When the gas-phase dissociative electron attachment e⁻ + Si(tBu)F2 → Si(tBu)F + F⁻ is calculated with PBE0-D3(BJ)//ωB97X-D3(BJ) (remark: not checked against measurements), the thermochemical onset at 0 K is 2.04 eV.

When a Zn atom (bonded to 4 O; 3.19 Å from the defect) at interstitial H (charge -1; as H on metal; nearest metals In at 1.8 Å, In at 2.8 Å, Ga at 3.0 Å, Zn at 3.2 Å and In at 3.3 Å) in low-density amorphous structure of InGaZnO4 at 5.24 grams per cubic centimetre is calculated with r²SCAN (remark: such values missed their lab check; a learned potential made the glass; usually not the lowest form at this charge; includes a lasting rearrangement of the glass), the ⁶⁷Zn NMR quadrupolar coupling parameter C_Q is 30.6 MHz and the electric field gradient asymmetry parameter is 0.61.

We ran r2SCAN+rVV10 + harmonic transition-state theory on rescaled rev-vdW-DF2 geometries and vibrations on outdiffusion of carbon at the PtSi(011) surface with Si termination (axes b < a < c, 1.3 C atoms/nm², from its most stable site 2.37 to 4.73 Å deep to that up to 2.37 Å deep) (remark: not checked against measurements) and found that its base-10 logarithm of the rate constant in s⁻¹ at 200 °C is 5.4, its base-10 logarithm of the rate constant in s⁻¹ at 300 °C is 6.8 and its base-10 logarithm of the rate constant in s⁻¹ at 400 °C is 7.7.

We ran transition-state theory on r2SCAN+rVV10 on the reaction [C6H4N3]H* + Hf(NMe2)4 → [C6H4N3]Hf(NMe2)3* + HNMe2 (Hf(NMe2)4 = tetrakis(dimethylamido)hafnium) at a full inhibitor layer of benzotriazole (bound by benzotriazole → C6H5N3*; 1.9 per nm²) on pristine Ru(0001) (1.57 nm² slab cell, gas phase at 10 Pa) (remark: not checked against measurements; a higher saddle may lie on the way; with estimated vibrations) and found that its log10 of the net turnover frequency in s⁻¹ at 150 °C, neglecting competing reactions is 4.1, its log10 of the net turnover frequency in s⁻¹ at 250 °C, neglecting competing reactions is 3.4 and its log10 of the net turnover frequency in s⁻¹ at 350 °C, neglecting competing reactions is 1.9.

We ran r2SCAN+rVV10 on a surface O atom (bonded to Si, and to Ru of the adsorbate; 0.2 Å below the adsorbate-free surface's top heavy atom) beside the adsorbed product of the step O-Ru(C5H5)* + H2 → O-RuH* + CpH (earlier: RuCp2 binds at O-H and loses Cp as CpH) on α-cristobalite SiO2(101) with 4.9 single silanols per nm² (coverage 0.61 per nm²) (remark: the product may have lower forms) and found that its O-Si bond distance is 1.60 Å and its interatomic distance of the O-Ru bond (substrate to adsorbate) is 2.04 Å.

We ran HSE06 on r2SCAN geometries on an O atom (bonded to 4 In; 3.12 Å from the defect) at interstitial H (charge +1; as a hydroxyl; nearest metals Zn at 2.5 Å, Ga at 2.5 Å, In at 2.6 Å, Ga at 2.7 Å and In at 2.8 Å) in amorphous In-Ga-Zn-O (In:Ga:Zn = 2:1:1) (remark: such values missed their lab check; a learned potential made the glass) and found that its C_Q(¹⁷O) is 2.57 MHz.

When an O atom (bonded to 1 In, 1 Ga and 1 Zn; 3.20 Å from the defect) at an O vacancy (charge 0; the missing O was bonded to 1 In, 1 Ga and 1 Zn; nearest metals In at 1.9 Å, Zn at 2.0 Å, Ga at 2.0 Å, Zn at 3.2 Å and Zn at 3.3 Å) in amorphous In-Ga-Zn-O (In:Ga:Zn = 1:1:4) is calculated with LAK on r2SCAN geometries (remark: such values missed their lab check; a learned potential made the glass; it may ionize in a larger cell), the C_Q(¹⁷O) is 3.13 MHz.

When the reaction [C5H7O2]* + Ru(EtCp)2 → EtCp* + [C5H7O2]Ru(EtCp)* (Ru(EtCp)2 = bis(ethylcyclopentadienyl)ruthenium) at a full inhibitor layer of acetylacetone (enol) (bound by Hacac + OH* → C5H7O2* + H2O; 3.0 per nm²) on hydroxylated monoclinic ZrO2(-111), with 4.5 bridging OH per nm² (1.33 nm² cell, gas at 10 Pa) is calculated with transition-state theory on r2SCAN+rVV10 (remark: not checked against measurements; from a constrained structure, not a true saddle; with estimated vibrations), the log10 of the prefactor of the reaction from the adsorbed state in s⁻¹ at 250 °C is 12.5 and the log k (base 10, k in s⁻¹) for the surface reaction from the adsorbed state at 250 °C is -44.9.

When a surface Si atom (bonded to 3 Si, and to O of the adsorbate; level with the adsorbate-free surface's top heavy atom) beside reacted acetylacetone (enol) (turned into C5H9O2 (with H from the slab, on Si)) on silicon (100) surface in the 2×1 reconstruction with one hydrogen atom bonded to each dimer atom (θ = 0.85 nm⁻²) is calculated with r2SCAN on r2SCAN+rVV10 geometries (remark: other products may be lower), the Bader charge on Si in the ground state is 0.85 e and the final-state partial charge on Si from Bader analysis, including the charge of the core hole is -0.26 e.

We ran ωB97M-V/SMD//B3LYP-D4 on the aqueous reaction H3PO4 + Si(OH)(NHSiH3)3 → SiH3(NH2) + Si(OH)(NHSiH3)2(OP(O)(OH)2) (undissociated molecules at 1 mol/L in pure water, no explicit solvent) (remark: checked against only a few measurements) and found that its reaction Gibbs energy ΔrG at 25 °C is -39.9 kJ/mol and its ΔE_elec of reaction is -42.2 kJ/mol.

When V_O–H complex near the a-SiO2/a-InGaZnO4 interface, model 2 (at a depth of 1.2 Å in amorphous InGaZnO4 from interface 1) is calculated with r²SCAN (remark: one site in one model; the passivant doesn't stay bonded at the defect; the defect moves or rebonds away from this site; its depth differs with its charge; this method missed its lab check), the O–H interatomic distance, q = +3 is 0.999 Å, the harmonic wavenumber of the O-H stretching vibration for charge state +3 is 3062 1/cm, the O-H stretching-mode wavenumber including anharmonicity, charge state +3 is 2695 1/cm, the harmonic O–D stretching frequency, charge state +3 is 2229 1/cm and the anharmonic O-D stretch wavenumber at charge state +3 is 2038 1/cm.

We ran ωB97X-D3(BJ) on gaseous CaI⁻ (singlet, anion of: calcium monoiodide) and found that its zero point energy (ZPE) is 0.014 eV and its harmonic frequency is 221 1/cm.

We ran TASK on r2SCAN geometries on arsenic-doped silicon (Fd-3m) with a substitutional dopant concentration of 9.2×10²⁰ cm⁻³ (1.85 at.%) (without spin-orbit coupling, periodic arrangement of neutral dopant atoms, undoped bulk r2SCAN cell dimensions) (remark: the same calculation in HSE06 missed its lab check) and found that its optical (conductivity) effective mass of electrons is 0.362 m_0 and its intraband plasma frequency is 1.87 eV.

When a surface Al atom (bonded to 5 O; 1.3 Å below the adsorbate-free surface's top heavy atom) beside intact adsorbed SnBr4 on hydroxylated α-Al2O3(0001) surface with 15.3 bridging OH groups per nm² (θ = 0.73 nm⁻²) is calculated with r2SCAN ΔSCF on r2SCAN+rVV10 geometries (remark: its lab check passed, but had no case like this; its calibration, in a metal, may not carry over; a bond of the surface opens), the binding energy Eb of the aluminum 2p3/2 level with respect to the vacuum level of the surface without adsorbates (calibrated to one measured line) is 78.01 eV.

We ran ωB97M-V//ωB97X-D3(BJ) on dissociative electron attachment to gas-phase SiF3(OH) producing SiF3⁻ and OH (remark: not checked against measurements) and found that its thermochemical onset at 0 K is 3.42 eV.

We ran rev-vdW-DF2 on Cu(CH3N(CH3)CH2C(CH3)O)* → Cu* + CH3N(CH3)CH2C(CH3)O* on θ-CuAl2(001) (Al termination) (remark: this method puts whole depositions too far uphill; the surface itself rearranges) and found that its reaction energy relative to isolated adsorbed species, without coadsorbate interactions is -0.34 eV.